Calculated properties

formula  symmetry  system  method  density of states within about 0.2 eV of the Fermi level [states/eV per atom]  energy relative to the unstrained cell [meV/atom]  mean in-plane stress, positive in tension [GPa]
Nb2C  P-3m1  +0.8% biaxial strain in the (0001) plane  GGA-PBE  0.469  2.566  3.649